Within r2SCAN, orthorhombic ordered Mg0.25Cd0.5Hg0.25S (space group Amm2) is found to have a lowest zone-center optical phonon frequency (negative if imaginary) of 26.97 cm⁻¹.